First-principles data

[transition-state theory on HSE06-D3(BJ)//r²SCAN+rVV10] amorphous HfO2 surface bearing 6.7 OH groups per nm², reaction Hf(NMe2)4 → HfC8H24N4(H)* (in which the surface's O-H bond parts, with what it took from the surface in brackets; Hf(NMe2)4 = tetrakis(dimethylamido)hafnium) at a full inhibitor layer of butyl(dimethylamino)dimethylsilane (bound by SiMe2(nBu)(NMe2) + H* → SiC6H15* + C2H7N; 2.5 per nm²), 1.19 nm² surface unit cell, gas-phase pressure of 10 Pa (remark: not checked against measurements; one patch of a glass that a learned potential made; with estimated vibrations): Arrhenius activation energy of the reaction from the adsorbed state (250 °C) = 1.50 eV, log10 of the rate constant of the reaction from the adsorbed state in s⁻¹ (250 °C) = -4.6, log10 of the forward rate per site in s⁻¹, ignoring the reverse reaction (250 °C) = -12.6
[transition-state theory on r²SCAN+rVV10] pristine (100) surface of TiN, reaction MoCl5 → MoCl4* + Cl* at a full inhibitor layer of phenylphosphonic acid (bound by PhPO3H2 → PC6H6O3* + ½ H2; 4.5 per nm²), 1.78 nm² surface unit cell, gas-phase pressure of 10 Pa (remark: not checked against measurements; a product has no bond to the surface, and might desorb; each molecule is taken to wait as the bound ion; from a constrained structure, not a true saddle; the adsorbed precursor is ionized, so this holds only at about one per cell; the product can fall back, so it assumes a further step that takes 1 s; the top may be a constrained point on the way into the layer; with estimated vibrations): log10 of the net rate per site in s⁻¹, ignoring competing reactions (250 °C) = -2.9, log10 of the net rate per site in s⁻¹, ignoring competing reactions (400 °C) = -2.3, log10 of the net rate per site in s⁻¹, ignoring competing reactions (550 °C) = -4.0